Simulation summary

With rVV10, we obtain for SrPb2O2F2 (C2/m) a cell volume per atom of 20 Å^3/atom. Calculations on Mg4RhPd2Au (R-3m) (uniaxially strained by -1% along [0001]) with DFT-HSE06 yield a cell volume per atom of 16 Å^3/atom. With DFT-r2SCAN, we obtain for Sr2LuPO6 (Fm-3m) (initially in the Fm-3m phase) a cell volume per atom of 12 Å^3/atom. With r2SCAN+rVV10, we obtain for Mg2Zn3S2Te3 (R3m) a cell volume per atom of 26 Å^3/atom. With TM, we obtain for HfFeIrGa (F-43m) a cell volume per atom of 14 Å^3/atom. With DFT-r2SCAN, we obtain for InGa3P2Sb2 (P3m1) (-1.5% equibiaxial strain in (0001)) a cell volume per atom of 25 Å^3/atom. Calculations on ZnGa2GeO6 (P-3m1) with PBEsol+U+D3(BJ) yield a cell volume per atom of 11 Å^3/atom. With MS0, we obtain for Y2LuAlO (P4/mmm) (at a pressure of 5 GPa) a cell volume per atom of 20 Å^3/atom.